Calculated properties

an O vacancy near the interface of monoclinic HfO2(001) on amorphous SiO2, 0.7 Å into the monoclinic HfO2 from interface 1 by DFT (r2SCAN) (remark: one site in one model; shallow levels aren't counted; the defect moves or rebonds away from this site; its rebonding leaves an atom further out short of a bond) => stable charge with the Fermi level at the CBM of monoclinic HfO2 -2 e